Simulation summary

hydroxylated (010) face of beta-Ga2O3 bearing 5.8 terminal and 5.8 bridging OH groups per square nanometer, C atom (in C9H21O3Ti; bonded to 3 H and C; one of 6 alike) of the adsorbed product of the step O-H* + Ti(OiPr)4 → O-Ti(OiPr)3* + iPrOH, at a coverage of 0.73/nm²; HSE06 ΔSCF on r2SCAN+rVV10 geometries (remark: not checked against measurements; the product may have lower forms); core-level C 1s binding-energy shift (relative to C bonded to 3 H and C in gaseous Ti(OiPr)4) -0.28 eV
wurtzite AlN (space group #186), O-H pair (O_N–H_i), total magnetization (μB): 1 for q = +1, 0 for q = 0; DD-r2SCAN + one-dimensional multiphonon theory with HSE06 coupling (remark: one charge is never the lowest (negative U); such values missed their lab check badly, and real capture can be far faster); hole trapping cross-section at 300 K, direct multiphonon mechanism, trap charge 0 before capture 3.3e-16 cm²
a Si vacancy near the interface of SiO2 on Si0.75Ge0.25(001) strained to Si, 7.8 Å into the Si0.75Ge0.25 from interface 1, at a site bonded to 1 Ge + 3 Si; HSE06 (remark: one site in one model); net spin polarization N↑ − N↓ in charge state +1 1 μ_B; shortest distance between neighbouring atoms across the vacancy, Si-Ge, charge state +1 2.79 angstrom; maximum on-site spin moment from Hirshfeld partitioning, on Si, charge state +1 0.25 μ_B
TiRu (space group #221), In replacing Ru; r²SCAN; q_Bader(In) -0.53 e; magnetic moment on the In atom 0 μ_B; defect relaxation volume 7.4 Å3; nearest In–Ti separation 2.74 angstrom; nearest In–Ru separation 3.06 angstrom
CH2CNH adsorbed on the Co/Si termination of CoSi2(110); rev-vdW-DF2 (remark: this method missed its lab check); adsorption energy, with more negative values meaning stronger binding -2.42 eV; E_f [CH4(g)/NH3(g)/H2(g) reference] 1.88 eV
amorphous InGaZnO4 cooled from the melt at 3 K/ps, O atom (neighbours Ga at 1.90 Å (which has 4 O), Ga at 1.91 Å (4 O), In at 2.31 Å (7 O), In at 2.63 Å (5 O); 2.82 Å from the defect) at an O vacancy holding two H (charge 0; as two H on metals; the missing O was bonded to 2 In and 2 Zn; nearest metals In at 2.0 Å, Zn at 2.0 Å, Zn at 2.2 Å, In at 2.7 Å and Ga at 3.3 Å); r2SCAN ΔSCF (remark: not checked against measurements; a learned potential made the glass); core-electron binding energy shift ΔCEBE of O 1s from the O mean in the defect-free film 0.25 eV
hydroxylated α-Al2O3(0001), with 15.3 bridging OH per nm², reaction O-H* + Mn(EtCp)2 → O-Mn(EtCp)* + EtCpH (first ligand exchange), 1.37 nm² cell; RPBE//r2SCAN+rVV10 (remark: r2SCAN+rVV10 missed its lab check on barriers; crowded by its periodic images); activation barrier relative to the adsorbed state 0.92 eV; reverse barrier from the adsorbed products 1.52 eV; energetic span δE, max(E_j − E_i) with state j after state i, desorption included 1.77 eV
zinc-blende AlAs (space group F-43m), O on As's site next to a vacancy of Al, in its lowest form at each charge; HSE06 (remark: the spin is unsure; not checked against measurements); charge-state transition level (0/-) referenced to the VBM 0.71 eV; shift per unit pressure of the (0/-1) defect level measured from the valence band edge, E_T − E_V -10 meV/GPa; shift per unit pressure of the (0/-1) trap depth measured from the conduction band edge, E_C − E_T -11 meV/GPa
trisilylamine adsorbed on α-cristobalite SiO2(101) with 4.9 F per nm², molecularly adsorbed at 0.61 per nm²; RPBE-D3//r2SCAN+rVV10 (remark: not checked against measurements); E_ad (negative values indicate attraction to the surface) -0.38 eV
O vacancy with added 2 H near the interface of Hf0.5Zr0.5O2/SiO2 on Si(001), 0.1 Å into the amorphous SiO2 from interface 2, the first interface of SiO2 with Hf0.5Zr0.5O2; HSE06 (remark: one site in one model); net spin polarization N↑ − N↓ in charge state +2 0.00 μ_B
clean amorphous HfO2 after addition of HBr at 0.8 nm⁻², recoil ejection of OH from the surface, T = 0 K, supercell area 1.19 nm², outward normal recoil of the whole OH species, with its O atom 1.17 Å deeper than the topmost atom and 2 O–Hf bonds to the surface; r2SCAN molecular dynamics (remark: not checked against measurements; a weaker kick sends it skimming sideways, and might free it in the end; a learned potential made the glass; the threshold for a recoil of one of its atoms alone could be quite different); recoil energy threshold 8.34 eV; threshold recoil energy as a multiple of the removal energy without relaxation 1.28
monoclinic (P21/c) Hf0.75Zr0.25O2 with Si on 3.12% of the cation sites, stress-free, one quasi-random Hf23Zr8SiO64 cell; r2SCAN+rVV10; average Born effective charge of Si 4.33 e; average Born effective charge of Hf 5.13 e; average Born effective charge of Zr 5.23 e; average Born effective charge of O -2.57 e
amorphous In-Ga-O with In:Ga = 1:1, O atom (bonded to 1 In and 2 Ga; 3.10 Å from the defect) at an O vacancy holding one H (charge +1; as H on metal; the missing O was bonded to 2 In and 1 Ga; nearest metals Ga at 1.7 Å, In at 2.2 Å, In at 2.3 Å, In at 3.6 Å and In at 3.7 Å); LAK on r2SCAN geometries (remark: such values missed their lab check; a learned potential made the glass); NQCC C_Q for ¹⁷O 3.55 MHz
perovskite (SrZrO3)_8 cell with 1 O missing and Ca occupying 1 of the Zr positions, stress-free P1 cell, most stable ordering found, pseudocubic frame with a ≤ b ≤ c; LDA (remark: not checked against measurements); lattice parameter a 4.061 angstrom; b lattice parameter 4.075 angstrom; c-axis lattice constant 4.080 angstrom; V_f.u. 67.51 Å3; mean interoctahedral B–X–B bond angle 153.2 deg; max. cell-angle deviation from 90° 0.7 deg
CO* on Si-terminated IrSi(011) (b < a < c) at a preadsorbed Si coverage of 15.3 nm⁻², simulation cell of 1.57 nm² in the surface plane; optB88-vdW//rev-vdW-DF2 (remark: the same calculation in rev-vdW-DF2 missed its lab check on clean surfaces; the surface itself rearranges; the layer is metastable); adsorption energy, with more negative values meaning stronger binding -1.13 eV; ΔΔE_ads vs. clean surface (positive = weaker binding) 0.31 eV
reaction Mo(CH2CHCH2)Cp(CO)2* → Mo(cyclo[CCHCHCHCH])(CH2CHCH2)(CO)2* + H* on Mo(110) precovered with 11.4 O per nm², simulation cell of 1.75 nm² in the surface plane; harmonic transition-state theory on r2SCAN+rVV10//rev-vdW-DF2 (remark: the same calculation in rev-vdW-DF2 missed its lab check on clean surfaces' barriers; the layer rearranges into a higher form than its reference, and a lower one may exist; the layer has a lower arrangement that the search missed; may be too fast, as any rise to the separated fragments isn't counted); log10 of the forward rate constant in s⁻¹ at 200 °C -7.8; log10 of the forward rate constant in s⁻¹ at 300 °C -4.2; log10 of the forward rate constant in s⁻¹ at 400 °C -1.7